{"formula": "RbCdSbBr3Cl3", "sg": "P1", "case": "[100] axis strained uniaxially by -0.8%", "xc": "r²SCAN0+SOC", "computed E_gap [eV]": 4.53}
{"formula": "fluorite-type radium fluoride", "xc": "r²SCAN-L", "computed E_gap [eV]": 6.15}
{"formula": "ScPt2Zn", "sg": "I4/mmm", "case": "-2.25% uniaxial strain along [100], other dimensions held", "xc": "r²SCAN", "average DOS within approximately ±0.2 eV of the Fermi level [states/eV per atom]": 0.273, "Fermi-surface average of v_F [10⁵ m/s]": 7.854, "strain energy [meV atom⁻¹]": 6.254, "uniaxial tensile stress (negative in compression) [GPa]": -5.726}
{"formula": "BAsO4 (boron arsenate)", "sg": "F-43m", "case": "keeping the BNbO4 lattice", "xc": "r²SCAN", "remark": "doubtful: two programs disagree under PBEsol", "lowest zone-center optical phonon frequency (negative if imaginary) [cm-1]": 46.71}